Simulation summary

According to r2SCAN, La2Pd3PtIn2 (space group P3m1) has a C11 of 152 GPa, a C12 of 85.9 GPa, a C13 of 63.6 GPa, a C33 of 118 GPa, a C44 of 30.7 GPa and a C14 of -1.0 GPa.
According to r2SCAN, CsLi₂(OH)₃ (space group P2₁/m, no. 11) has a C44 of 19.9 GPa, a C55 of 10.0 GPa, a C66 of 15.5 GPa, a C15 of 1.4 GPa, a C25 of -1.7 GPa and a C35 of 8.1 GPa.
At the r2SCAN+rVV10 level, sulvanite-type Cu₃TaTe₄ shows a C11 of 69.8 GPa, a C12 of 22.2 GPa and a C44 of 25.8 GPa.
According to r2SCAN+rVV10, La₄SbAs₃ (space group Pmmm, no. 47) has a C44 of 29.0 GPa, a C55 of 68.3 GPa and a C66 of 29.1 GPa.
According to r2SCAN, Pd₄CuGa (space group Cmmm, no. 65) has a C11 of 249 GPa, a C12 of 159 GPa, a C13 of 113 GPa, a C22 of 208 GPa, a C23 of 162 GPa and a C33 of 246 GPa.
At the r2SCAN+rVV10 level, Na₂Cu(C₅O₅)₂·6H₂O (space group P1̄, no. 2) shows a C45 of 2.4 GPa, a C46 of 2.2 GPa and a C56 of 0.6 GPa.
At the r2SCAN level, La₄Mg₃Ge (space group P4/mmm, no. 123) shows a C11 of 64.5 GPa, a C12 of 31.9 GPa, a C13 of 29.2 GPa, a C33 of 47.0 GPa, a C44 of 24.5 GPa and a C66 of 34.7 GPa.
According to r2SCAN+rVV10, C₅H₉N₂O₈Yb (space group C222₁, no. 20) has a C11 of 75.0 GPa, a C12 of 36.1 GPa, a C13 of 31.5 GPa, a C22 of 92.3 GPa, a C23 of 48.6 GPa and a C33 of 49.9 GPa.
At the r2SCAN level, TiPS (space group Immm, no. 71) shows a C44 of 87.4 GPa, a C55 of 105 GPa and a C66 of 81.2 GPa.
At the r2SCAN level, Sr2MgRh2 (space group Immm) shows a C44 of 19.5 GPa, a C55 of 28.6 GPa and a C66 of 31.4 GPa.
At the r2SCAN level, ScMnPt₂ (space group P4/mmm, no. 123) shows a C11 of 230 GPa, a C12 of 105 GPa, a C13 of 141 GPa, a C33 of 255 GPa, a C44 of 92.9 GPa and a C66 of 71.6 GPa.
According to r2SCAN, Ir₂O₂F₃ (space group C2/c, no. 15) has a C46 of -18.8 GPa.
According to r2SCAN, BaSr₂TiO₅ (space group Immm, no. 71) has a C11 of 230 GPa, a C12 of 55.1 GPa, a C13 of 75.9 GPa, a C22 of 215 GPa, a C23 of 54.1 GPa and a C33 of 235 GPa.
According to r2SCAN, Ca3Cu4Ga2 (space group C2/m) has a C46 of 11.8 GPa.
At the r2SCAN level, EuFe2Al8 (space group Pbam) shows a C11 of 187 GPa, a C12 of 45.4 GPa, a C13 of 41.5 GPa, a C22 of 174 GPa, a C23 of 53.9 GPa and a C33 of 179 GPa.
At the r2SCAN level, ZrFe₅Al₇ (space group Imm2, no. 44) shows a C11 of 284 GPa, a C12 of 64.1 GPa, a C13 of 34.3 GPa, a C22 of 300 GPa, a C23 of 33.0 GPa and a C33 of 309 GPa.
At the r2SCAN level, D024 HfPt3 (space group P63/mmc) shows a C11 of 417 GPa, a C12 of 176 GPa, a C13 of 161 GPa, a C33 of 428 GPa and a C44 of 98.3 GPa.
At the r2SCAN+rVV10 level, C2H6Ag2N12 (space group C2/c) shows a C44 of 8.2 GPa, a C55 of 7.6 GPa, a C66 of 6.5 GPa, a C15 of -0.2 GPa, a C25 of -0.1 GPa and a C35 of 1.2 GPa.
At the r2SCAN+U level, beta-CoB₄O₇ shows a C11 of 466 GPa, a C12 of 160 GPa, a C13 of 143 GPa, a C22 of 354 GPa, a C23 of 121 GPa and a C33 of 458 GPa.
According to r2SCAN, Sm₅Ru₂ (space group C2/c, no. 15) has a C44 of 32.8 GPa, a C55 of 26.1 GPa, a C66 of 15.8 GPa, a C15 of 0.8 GPa, a C25 of -4.5 GPa and a C35 of 0.4 GPa.
At the r2SCAN level, Na₂Cu₂ZrS₄ (space group C2/m, no. 12) shows a C11 of 128 GPa, a C12 of 22.8 GPa, a C13 of 25.6 GPa, a C22 of 137 GPa, a C23 of 23.3 GPa and a C33 of 85.9 GPa.
At the r2SCAN level, La4IrAu (space group P21/m) shows a C11 of 59.2 GPa, a C12 of 29.5 GPa, a C13 of 39.1 GPa, a C22 of 52.6 GPa, a C23 of 32.4 GPa and a C33 of 92.5 GPa.
According to r2SCAN+U, CoSeO₄·H₂O (space group C2/c, no. 15) has a C44 of 22.9 GPa, a C55 of 36.2 GPa, a C66 of 18.8 GPa, a C15 of -23.7 GPa, a C25 of -7.2 GPa and a C35 of -9.6 GPa.
According to r2SCAN, Ti₄Ge₂CN (space group P3̄m1, no. 164) has a C11 of 296 GPa, a C12 of 109 GPa, a C13 of 110 GPa, a C33 of 332 GPa, a C44 of 134 GPa and a C14 of 0.3 GPa.
At the r2SCAN+U level, BaSn₂VF₈ (space group P1̄, no. 2) shows a C24 of 9.3 GPa, a C25 of 0.2 GPa, a C26 of -15.2 GPa, a C34 of 0.9 GPa, a C35 of -2.4 GPa and a C36 of -11.5 GPa.
At the r2SCAN level, thiospinel Ni2CoS4 (space group Fd-3m) shows a C11 of 139 GPa, a C12 of 62.3 GPa and a C44 of 49.3 GPa.
At the r2SCAN+rVV10 level, C₁₀H₈CoN₆O₄S₂ (space group P1̄, no. 2) shows a C45 of -0.3 GPa, a C46 of 3.0 GPa and a C56 of 0.4 GPa.
At the r2SCAN level, Ca₂In₃ (space group Fdd2, no. 43) shows a C44 of 26.1 GPa, a C55 of 27.2 GPa and a C66 of 33.4 GPa.
At the r2SCAN+rVV10 level, SbBO₃ (space group P2₁/c, no. 14) shows a C11 of 102 GPa, a C12 of 7.5 GPa, a C13 of 30.1 GPa, a C22 of 65.8 GPa, a C23 of 34.0 GPa and a C33 of 41.4 GPa.
According to r2SCAN+rVV10, C8H6Cl2HgN4 (space group P2/c) has a C11 of 50.9 GPa, a C12 of 11.5 GPa, a C13 of 13.8 GPa, a C22 of 30.4 GPa, a C23 of 12.3 GPa and a C33 of 28.6 GPa.
According to r2SCAN, ScNiRhSi3 (space group I4/mmm) has a C11 of 276 GPa, a C12 of 76.0 GPa, a C13 of 108 GPa, a C33 of 313 GPa, a C44 of 83.9 GPa and a C66 of 95.9 GPa.
According to r2SCAN+rVV10, AgGa(IO₃)₄ (space group P1̄, no. 2) has a C24 of -1.0 GPa, a C25 of -3.4 GPa, a C26 of 10.2 GPa, a C34 of -2.1 GPa, a C35 of -0.6 GPa and a C36 of 3.9 GPa.